r²SCAN run on KSnIO6 (P312) finished: nearest neighbours (I–O) = 1.89 Å, nearest neighbours (Sn–O) = 2.07 Å, nearest neighbours (K–O) = 2.76 Å
r²SCAN run on BaAuScSe2S (Cmcm) finished: nearest neighbours (Au–S) = 2.52 Å, nearest neighbours (Au–Se) = 2.55 Å, nearest neighbours (Sc–S) = 2.75 Å, nearest neighbours (Ba–S) = 3.16 Å
r²SCAN run on tetragonal HfCrAl₆ intermetallic (P4/mmm, tetragonal) finished: nearest neighbours (Al–Al) = 2.75 Å, nearest neighbours (Cr–Al) = 2.75 Å, nearest neighbours (Hf–Al) = 2.82 Å
r2SCAN+rVV10 run on CdH2SBr2 (Cmc21) finished: nearest neighbours (H–S) = 1.36 Å, nearest neighbours (Cd–S) = 2.62 Å, nearest neighbours (H–Br) = 2.64 Å
r²SCAN run on tetragonal Ca₂Au₄ZnGa₃ intermetallic (P4̄m2, tetragonal) finished: nearest neighbours (Au–Ga) = 2.50 Å, nearest neighbours (Au–Zn) = 2.61 Å, nearest neighbours (Ca–Au) = 3.31 Å
r²SCAN run on monoclinic Nb₂W₂Mo₃ intermetallic (C2/m, monoclinic) finished: nearest neighbours (W–Mo) = 2.73 Å, nearest neighbours (Nb–Mo) = 2.75 Å
r2SCAN+rVV10 run on triclinic HgInAlTe₂Se₂ (P1, triclinic) finished: nearest neighbours (Al–Se) = 2.40 Å, nearest neighbours (In–Se) = 2.62 Å, nearest neighbours (Al–Te) = 2.63 Å, nearest neighbours (Hg–Se) = 2.70 Å
r2SCAN+rVV10 run on C12H14BiBr5N2 (P21/c) finished: nearest neighbours (H–C) = 1.08 Å, nearest neighbours (N–C) = 1.34 Å, nearest neighbours (C–C) = 1.37 Å, nearest neighbours (H–Br) = 2.59 Å, nearest neighbours (Bi–Br) = 2.83 Å